Computed values

Sr$_{3}$LaO$_{4}$ [I4/mmm] / r2SCAN, from the optical spectrum / ħω_p (Drude): 3.70 eV
Th2CO2 [P-3m1] / r²SCAN / magnetization M: 0.00 μB/atom
zb-BBi / r2SCAN+rVV10 / magnetization M: 0.00 μB/atom
YScZr$_{2}$N$_{4}$ [R$\bar{3}$m] / PBEsol with the coupling to phonons / electronic specific heat coefficient γ: 6.30 mJ/(mol K²)